DFT results

CuH4P2O4 [P21/c, No. 14] by hybrid DFT (HSE06) → calculated bandgap in the monolayer limit 4.29 eV
InTe [C2/m, No. 12] by hybrid DFT (HSE06) → calculated bandgap in the monolayer limit 1.86 eV
PuLaO2I2 [P4mm, No. 99] by hybrid DFT (HSE06) → calculated bandgap in the monolayer limit 2.97 eV
SnO [P4/nmm, No. 129] by hybrid DFT (HSE06) → calculated bandgap in the monolayer limit 3.99 eV
SrPuO8Te2 [C2/m, No. 12] by hybrid DFT (HSE06) → calculated bandgap in the monolayer limit 3.28 eV
MgGeSe3 [P21/m, No. 11] by hybrid DFT (HSE06) → calculated bandgap in the monolayer limit 1.67 eV
VSbSe [C2/m, No. 12] by r2SCAN+rVV10 → calculated bandgap in the monolayer limit 0.00 eV
In3SeCl7 [P3m1] by hybrid DFT (HSE06) → calculated bandgap in the monolayer limit 4.07 eV
EuNO5H2 [P21, No. 4] by hybrid DFT (HSE06) → calculated bandgap in the monolayer limit 3.33 eV
PtPd2Te6 [C2/m, No. 12] by hybrid DFT (HSE06) → calculated bandgap in the monolayer limit 0.57 eV
LuTeCl [Pmmn, No. 59] by hybrid DFT (HSE06) → calculated bandgap in the monolayer limit 1.89 eV
CuMnP2S6 [C2] by hybrid DFT (HSE06) → calculated bandgap in the monolayer limit 1.15 eV
SnPt2O6 [C2/m, No. 12] by hybrid DFT (HSE06) → calculated bandgap in the monolayer limit 3.51 eV
PTeSe3 [P21/c] by hybrid DFT (HSE06) → calculated bandgap in the monolayer limit 1.94 eV
Al2Ca2Se5 [P-3m1, No. 164] by r2SCAN+rVV10 → calculated bandgap in the monolayer limit 1.46 eV
IrPd3Te8 [C2/m, No. 12] by r2SCAN+rVV10 → calculated bandgap in the monolayer limit 0.00 eV